Simulation summary

PBEsol+D3 run on MgZnSe2 (space group P3m1), (0001) in-plane biaxial strain of +2% finished: volume per atom = 24.6 A^3/atom
DFT-PBEsol run on B2 rhodium aluminide, under an applied pressure of 1.5 GPa finished: mean density of states in a window of roughly ±0.2 eV centred on E_F = 0.261 states/eV per atom, Fermi-surface average of v_F = 5.761 10⁵ m/s, direction-averaged Drude plasma frequency = 4.927 eV, (ρλ)_avg over directions = 17.03 10⁻¹⁶ Ω m²
PET-OMAD-S (machine-learned potential) run on RuPd (space group P4/mmm) finished: volume per atom = 13.9 A^3/atom
MACE-MPA-0 (machine-learned potential) run on TaCo2Ag (space group P4/mmm) finished: Voigt–Reuss–Hill shear modulus = 81.49 GPa, Hill-averaged Young's modulus = 216.3 GPa, C11 = 302.6 GPa, C12 = 115.7 GPa, C13 = 194.9 GPa, C33 = 279.7 GPa
DFT-PBEsol run on TaSiC2 (space group P3m1) finished: compression modulus = 208 GPa
DFT-r2SCAN run on VTa2C3 (space group P-3m1) finished: volume per atom = 10.5 A^3/atom
PET-MAD-S 1.6 (machine-learned potential) run on YScGaN3 (space group P3m1) finished: lowest zone-center optical phonon frequency (negative if imaginary) = 88.93 1/cm
DFT-r2SCAN run on HfWTiC3 (space group P3m1) finished: formation energy from the elements = -0.72 eV per atom